Formula  Space group  Case  Theory  Remark  Result
tetragonal P42/nmc Hf$_{0.5}$Zr$_{0.5}$O$_2$ with La and P substituting 6.25% and 6.25% of the cations, respectively  -  cell and ions relaxed to zero stress, single Hf$_{14}$Zr$_{14}$La$_2$P$_2$O$_{64}$ SQS cell  r2SCAN+rVV10  this method missed its lab check; the tetragonal cell is distorted, and is tetragonal only on average; the cell is held, and may deform if free  mean static relative permittivity at constant strain 45.1; minimum principal static dielectric constant (clamped, constant strain) 24.4; intermediate principal static κ at fixed strain 47.6; largest principal static dielectric constant at fixed strain 63.2
clean (110) facet of W  -  reaction HfCp(NMe2)3 → C11H22HfN3* + H* (by C-H scission; HfCp(NMe2)3 = (cyclopentadienyl)tris(dimethylamido)hafnium) at a full inhibitor layer of pyrrole (bound by pyrrole → C4H4N* + ½ H2; 4.7 per nm²), surface cell area 1.48 nm²  r2SCAN+rVV10  -  r‡(C–H) for the reacting atoms 1.85 Å; r‡(H–W) for the reacting atoms 2.01 Å; r‡(C–W) for the reacting atoms 3.66 Å
a-InZnO (In:Zn = 1:3)  -  Zn atom (bonded to 4 O; 2.63 Å from the defect) at interstitial H (charge -1; as H on metal; nearest metals Zn at 1.7 Å, Zn at 1.7 Å, Zn at 2.6 Å, In at 3.0 Å and Zn at 3.1 Å)  HSE06 on r2SCAN geometries  such values missed their lab check; a learned potential made the glass; usually not the lowest form at this charge; includes a lasting rearrangement of the glass  QCC C_Q for Zn-67 16.4 MHz
SiMe3(NEt2) adsorbed on bare TiN(100)  -  coverage 0.86 per nm², intact  r2SCAN+rVV10  -  shortest H(adsorbate)-Ti(surface) bond length 2.37 Å; maximum adsorption-induced Si–N bond length change 0.027 Å; maximum adsorption-induced C–N bond length change 0.015 Å
isolated neutral Cd–Te atom pair  -  lowest state identified, atoms colliding head-on, vs. initial relative kinetic energy  scalar-relativistic MP2  not checked against measurements; less sure, as one determinant describes the pair poorly  distance of closest approach at 300 eV 0.990 Å; distance of closest approach at 1000 eV 0.728 Å
gas-phase reaction TeH(vinyl) → TeH2 + C2H2  -  -  ωB97M-V//PBE0-D3(BJ)  not checked against measurements; spin-contaminated  enthalpy of activation, ΔH‡, at T = 298 K for one step 251.0 kJ/mol; Gibbs activation energy of the one-step reaction at 298 K and 1 bar 239 kJ/mol; Gibbs activation energy of the one-step reaction at 500 K and 1 bar 233 kJ/mol; Gibbs activation energy of the one-step reaction at 700 K and 1 bar 228 kJ/mol
the gas-phase dissociative electron attachment e⁻ + GaCl(OH)2 → GaCl(OH) + OH⁻  -  -  PBE0-D3(BJ)//ωB97X-D3(BJ)  not checked against measurements  reaction threshold energy from thermochemistry at 0 K 2.54 eV
SiO2 on Si(110)  -  Si atom (bonded to 4 O at 1.57 to 1.74 Å; 2.4 Å from the defect's centre; 2.1 Å into the amorphous SiO2 from the interface) at interstitial H (charge +1; 3.0 Å into the amorphous SiO2 from the interface) in a stack  HSE06 ΔSCF  atoms' shifts narrowly missed their lab check; one small model of the interface; the frozen core made Si's shifts 12% too large in test molecules; includes this model's interface dipole  Si 2p XPS chemical shift from the mean binding energy inside the defect-free silicon 4.84 eV
gaseous In(dmae)  -  name: (2-dimethylaminoethoxo)indium  binary-encounter-Bethe (BEB) theory on Hartree-Fock orbitals with an ωB97M-V threshold  not checked against measurements  ⟨σ$_{ion}$ v⟩ for Maxwellian electrons at kT_e = 2 eV 7.8e-16 m³/s; ⟨σ$_{ion}$ v⟩ for Maxwellian electrons at kT_e = 3 eV 4.7e-15 m³/s; ⟨σ$_{ion}$ v⟩ for Maxwellian electrons at kT_e = 5 eV 2.5e-14 m³/s; ⟨σ$_{ion}$ v⟩ for Maxwellian electrons at kT_e = 10 eV 1.2e-13 m³/s
amorphous Si$_3$N$_4$ surface with 4.3 NH$_2$ and 4.3 NH groups per nm²  -  surface Si atom (bonded to 3 N, and to O of the adsorbate; 2.2 Å below the adsorbate-free surface's top heavy atom) beside reacted MeCHO (inserted into a surface Si-N bond), adsorbate coverage of 0.86 per nm²  r2SCAN ΔSCF on r2SCAN+rVV10 geometries  its lab check passed, but had no case like this; one small patch, and a learned potential made the glass; the surface is metastable, as it has a lower form; other products may be lower  Si 2p3/2 XPS binding energy referred to the vacuum level of the surface before adsorption and calibrated to a single measured peak 105.23 eV; Si 2p3/2 BE shift from the substrate signal 0.00 eV; ΔBE_initial(Si 2p3/2) vs. substrate peak -0.18 eV; relaxation contribution to the Si 2p3/2 chemical shift with respect to the substrate peak 0.18 eV
reaction of TiBr$_4$ with CH$_3$OH to form Ti(CH$_3$O)Br$_3$ and HBr in the gas phase  -  -  transition-state theory with Eckart tunneling on r2SCAN-D4//ωB97X-D3(BJ)  the same calculation in ωB97M-V missed its lab check on rates  common logarithm of the high-pressure limiting rate coefficient in cm³ molecule⁻¹ s⁻¹ at 100 °C -15.4; common logarithm of the high-pressure limiting rate coefficient in cm³ molecule⁻¹ s⁻¹ at 200 °C -15.0; common logarithm of the high-pressure limiting rate coefficient in cm³ molecule⁻¹ s⁻¹ at 300 °C -14.8; common logarithm of the high-pressure limiting rate coefficient in cm³ molecule⁻¹ s⁻¹ at 400 °C -14.5
loss of a C atom from CNC* to the Co(0001) surface, leaving CN* + C*  -  -  harmonic transition-state theory on rev-vdW-DF2  this method missed its lab check on barriers  log10(k$_f$/s⁻¹) at 200 °C 8.4; log10(k$_f$/s⁻¹) at 300 °C 9.4; log10(k$_f$/s⁻¹) at 400 °C 10.0; log10(k$_{rev}$/s⁻¹) at 300 °C, per site at unit coverages 3.3
In–O bond cleavage in In(OH)F(H$_2$O)-OIn(OH)$_2$(H$_2$O) (a cluster model of In$_2$O$_3$) by HCl in aqueous solution  -  3 extra explicit H2O, [etchant] = 1 M (pre-associated), not the lowest path found, metal first coordinates the incoming group  r2SCAN-D4/SMD//B3LYP-D4  this method missed its lab check; the metal has fewer neighbors than in many solids, so may react far more easily than its film; the metal may hold too few waters; ωB97M-V's barriers on metals are below measured ones; forms with a further bridge, which can be much lower, were left out  effective activation Gibbs energy at 25 °C (maximum rise above the lowest preceding minimum, reactants included) 44.7 kJ/mol
gaseous Fe(C4H6)  -  name: (butadiene)iron  B2GP-PLYP-D3(BJ)//ωB97X-D3(BJ)  the triplet is spin-contaminated, so the true gap may differ much  spin-state splitting E$_{triplet}$ − E$_{quintet}$ (no ZPE) 0.29 eV
gaseous RuCl4  -  10 Pa mixed with 100 Pa of N$_2$  unimolecular rate theory on PBE0-D3(BJ)  the same calculation in ωB97M-V missed its lab check on main-group rates; the fastest channel needs a change of spin, so may be far slower; a ground state's spin is unsure  log₁₀ k$_{uni}$,tot (s⁻¹), upper bound for one-step decomposition at T = 100 °C -17.8; log₁₀ k$_{uni}$,tot (s⁻¹), upper bound for one-step decomposition at T = 200 °C -10.6; log₁₀ k$_{uni}$,tot (s⁻¹), upper bound for one-step decomposition at T = 300 °C -6.5; log₁₀ k$_{uni}$,tot (s⁻¹), upper bound for one-step decomposition at T = 400 °C -3.8; T(k$_{tot}$,upper = 0.01 s⁻¹) for one-step unimolecular decomposition 490 °C
bulk CoCl2  R-3m  etch reaction CoCl2(s) + PEt3(g) → CoCl2(PEt3)(g)  RPBE//r2SCAN+rVV10  only r2SCAN+rVV10 has a lab check's verdict; another spin state is close in energy  total reaction energy per atom removed -0.42 eV
clean (010) surface of orthorhombic NiSi (Pnma, b < a and b < c)  -  reaction [C4H9S]* + HfCl4 → Cl* + [C4H9S]HfCl3* at a full inhibitor layer of butanethiol (bound by BuSH → C4H9S* + H*; 4.4 per nm²), supercell area 1.13 nm², p$_{gas}$ = 10 Pa  transition-state theory on optB88-vdW//r2SCAN+rVV10  not checked against measurements; the slab has a lower form; with estimated vibrations  Arrhenius activation energy of the reaction from the adsorbed state at 250 °C 0.63 eV; log10 k$_{fwd}$ (k$_{fwd}$ in s⁻¹, adsorbed reactant) at 250 °C 5.6; base-10 logarithm of the per-site forward rate in s⁻¹ at 250 °C, assuming no reverse reaction -0.2
CHC(O)CHO(a) → CHC(O)CO(a) + H(a) on the Cu(111) facet  -  -  harmonic transition-state theory on RPBE//rev-vdW-DF2  -  log10(k$_f$/s⁻¹) at 200 °C 3.3; log10(k$_f$/s⁻¹) at 300 °C 5.0; log10(k$_f$/s⁻¹) at 400 °C 6.3; log10(k$_{rev}$/s⁻¹) at 300 °C, per site at unit coverages 9.1
gas-phase reaction Si(SiMe3)(OMe)3 → Si(OMe)3 + SiMe3  -  -  ωB97M-V//PBE0-D3(BJ)  -  DH_298 (bond dissociation enthalpy) 350.5 kJ/mol; Gibbs free energy change of the reaction at 298 K and 1 bar 297 kJ/mol; Gibbs free energy change of the reaction at 500 K and 1 bar 259 kJ/mol; Gibbs free energy change of the reaction at 700 K and 1 bar 222 kJ/mol
AbC/AcB structure of antiparallel (AP) bilayer HfSe$_2$  -  P$_⊥$ = 1 GPa, sites bottom → top, anions uppercase  optB86b-vdW  not checked against measurements; sensitive to the choice of valence shells  interlayer distance between facing atomic planes 2.982 Å
rutile germanium dioxide  -  Cl$_\text{O}$, chemical potentials referenced to the elemental phases  r2SCAN with HSE06 band edges  not converged with the cell's size; not checked against measurements  formation energy (E$_F$ = E$_g$/2) 4.20 eV; favored charge state for the Fermi level at the gap center 1 e
gas-phase dissociative ionization e⁻ + MgMe(NH2) → Mg(NH2) + CH3⁺ + 2 e⁻  -  -  r2SCAN-D4//ωB97X-D3(BJ)  not checked against measurements  reaction threshold energy from thermochemistry at 0 K 12.61 eV
CH$_2$NC* → CH$_2$* + CN* on Al/Ir-terminated IrAl(110)  -  -  r2SCAN+rVV10//rev-vdW-DF2  the same calculation in rev-vdW-DF2 missed its lab check  intrinsic activation energy of the surface step, from the adsorbed reactant 0.44 eV
an SnS-type monolayer of SnS  -  at +2% strain along the zigzag axis with the other axis held, relaxed from a polar start  PBEsol  not checked against measurements; another form is lower than the polar one  calculated electronic band gap 1.20 eV
OH-terminated amorphous SiO$_2$ (4.1 OH nm⁻²)  -  band of the umbrella of CH3 bonded to Si (3 modes per cell) at the reacting site after the step O-H* + SiMe3(OEt) → O-SiMe3* + EtOH, 1.5 nm² surface cell  PBEsol  not checked against measurements; one small patch, and a learned potential made the glass; the product may have lower forms; rough, from few k-points  total in-plane IR intensity per cell (both components added) 91 km/mol
isolated neutral Cl–Nb atom pair  -  lowest electronic state found, relative to the separated-atom limit  scalar-relativistic r2SCAN  not checked against measurements  interaction energy at a separation of 1.2 Å 49.56 eV; interaction energy at a separation of 1.3 Å 31.09 eV; interaction energy at a separation of 1.4 Å 18.95 eV; interaction energy at a separation of 1.5 Å 10.86 eV; interaction energy at a separation of 1.6 Å 5.440 eV; interaction energy at a separation of 1.8 Å -0.895 eV
bare a-HfO$_2$  -  ligand transfer O* + NbF5 → O-NbF4* + F*, which hands F to a top Hf atom (originally bonded to 5 O), 1.19 nm² supercell  ωB97M-V//r2SCAN+rVV10  not checked against measurements; one patch of a glass that a learned potential made  energy of the product relative to the separated reactants -3.57 eV
H$_2$O adsorbate on Si-terminated CoSi$_2$(111) bearing 10.8 O atoms nm⁻²  -  supercell area of 1.12 nm²  rev-vdW-DF2  the surface itself rearranges; the layer rearranges into a lower form than its reference; the layer has a lower arrangement that the search missed; may include a further rebuilding of the surface  q$_{Bader}$(ads) 0.04 e; Δφ on adsorption -1.49 eV; ω$_{max}$ of the adsorbate (harmonic) 3640 cm-1
amorphous InGaZnO4 of low density (5.24 g/cm³)  -  In atom (bonded to 5 O; 3.81 Å from the defect) at an O vacancy holding two H (charge +2; as one H on metal and a hydroxyl; the missing O was bonded to 2 In and 1 Ga; nearest metals Ga at 1.8 Å, In at 2.3 Å, In at 2.4 Å, Ga at 3.2 Å and In at 3.4 Å)  r2SCAN  not checked against measurements; a learned potential made the glass; without the cell's charged background, about 0.2 eV higher per unit of positive charge; with the core hole its sign may differ  initial-state contribution to the In 1s binding energy shift from the average over In atoms in the defect-free film 0.41 eV; initial-state In 1s core-level shift (CLS) from the same atom's binding energy in the pristine structure 0.07 eV
clean (0001) facet of Ru  -  HfCl4 adsorbed on a full inhibitor layer of methanesulfonic acid (bound by MeSO3H → CH3SO3* + ½ H2; 5.7 per nm²), supercell area 1.57 nm², p$_{gas}$ = 10 Pa  transition-state theory on optB88-vdW//r2SCAN+rVV10  not checked against measurements; with estimated vibrations  log10(θ) at adsorption-desorption equilibrium for the intact molecule, 250 °C, reactions ignored 0.0
dissociation of SiH$_3$F* into SiH$_2$F* and H* on Si-terminated hexagonal MoSi$_2$(10$\bar{1}$1)  -  -  rev-vdW-DF2  not checked against measurements; the surface itself rearranges; a pose with a barely broken bond is lower  reaction energy with each species adsorbed separately -0.93 eV
substitutional chlorine impurity (Cl_O) in an amorphous oxide of Ga and Zn in the atomic ratio 1:1  -  parent site O, CN = 3: Ga 1.79 Å, Zn 1.90 Å, Zn 1.95 Å, Fermi level: CBM, references: ½Cl$_2$, ½O$_2$  HSE06  a learned potential made the glass; not checked against measurements; one site in one model; the ion has left its site, so it's more like an interstitial near a neutral vacancy  formation energy at charge -1 1.69 eV